Simulation summary

Compound & Space group & Case & Method & Remark & Result \\
\hline
α-In$_2$Se$_3$-like In$_2$Te$_3$ homobilayer in AcBbA BcCaB registry (bottom layer tetrahedral side up, top layer tetrahedral side down) & - & sites lettered from the bottom, anions in capitals & HSE06 on r²SCAN+rVV10 geometries & not checked against measurements; a layer's own planes slip at some shifts, so it may keep its form only by symmetry & calculated E$_{gap}$ 1.0 eV \\
In_Nb substitutional defect in amorphous NbN & - & mean over sites & RPBE on r²SCAN geometries & not checked against measurements; a learned potential made the glass; some hops differ from the host atom's; sites were chosen for an easy hop of the host's atom & dopant–vacancy pair binding energy, adjacent Nb vacancy, positive if attractive 0.32 eV \\
monoclinic ZrO$_2$ & P2$_1$/c & nitrogen–nitrogen defect pair (N$_{\mathrm{O}}$–N$_{\mathrm{O}}$), charge +1, spin 1/2, on the O site with 3 Zr at a mean 2.09 Å and the O site with 3 Zr at a mean 2.09 Å, about C1 symmetry, nucleus: Zr with 6 O at 2.09 to 2.27 Å and 1 N at 2.22 Å, 3.03 Å from the atom with the most spin & PBEsol on HSE06 geometries & - & ⁹¹Zr quadrupole coupling constant C$_Q$ -29.3 MHz; spin-up minus spin-down electron count in the atom's Voronoi cell 0.041 electrons \\
a regular Zr-O bond near the interface of orthorhombic Hf0.5Zr0.5O2(100) on amorphous SiO2 & - & 0.6 Å into the orthorhombic Hf0.5Zr0.5O2 from interface 1, total charge 0, reaction: Zr-O + H2O → Zr-OH + H-O & HSE & one path at one site in one model; not checked against measurements & initial-state energy relative to the isolated neutral site and gas-phase H$_2$O 0.21 eV; final-state energy relative to the isolated neutral site and gas-phase H$_2$O -0.19 eV \\
Mo(110) slab with a p(2×1) array of O adatoms in threefold-coordinated hollows (½ monolayer) & - & Si atom (bonded to 4 O) of intact adsorbed Si(OEt)4, coverage 0.89 per nm² & RPBE ΔSCF on r²SCAN+rVV10 geometries & not checked against measurements; at best metastable, as a reacted form is lower & core-level Si 2p3/2 binding-energy shift (relative to Si bonded to 4 O in gaseous Si(OEt)4, after adding the adsorbate-free surface's work function) 0.48 eV \\
Pd2Al3 & P-3m1 & free-standing 0.44 nm thick (10-10) film, 4 atomic layers, both faces Al-terminated & PBEsol on rescaled r²SCAN geometries & this method missed its lab check on elements' work functions & work function 4.24 eV \\
Si(100)-(2×1):OH,H (1 OH + 1 H per dimer, all OH on one side of the row) & - & reaction O-H* + O-SiH(NMe2)2* → (O)2SiH(NMe2)* + HNMe2 (later ligand exchange; following O-H* + SiH(NMe2)3 → O-SiH(NMe2)2* + HNMe2; the grafted Si is bonded to one O of the surface), 1.18 nm² cell & r²SCAN+rVV10 & may be largely strain & outward dipole moment change Δμ per cell after the reaction step, relative to the surface before it, excluding any gas-phase product -0.19 e Å \\
α-cristobalite SiO$_2$(101) slab with single (Q3) silanols at a coverage of 4.9 nm⁻² & - & C atom (in C12H14O3Y; bonded to H, O, 2 C and Y) of the adsorbed product of the step O-Y(MeCp)2* + O3 → O-Y(MeCp)(MeCpO3)* (earlier: Y(MeCp)3 binds at O-H and loses MeCp as MeCpH), coverage 0.61 per nm² & HSE06 ΔSCF on r²SCAN+rVV10 geometries & its lab check passed, but had no case like this; the product may have lower forms & C 1s binding energy (referenced to the vacuum level of the adsorbate-free surface, calibrated to one measured line) 291.73 eV \\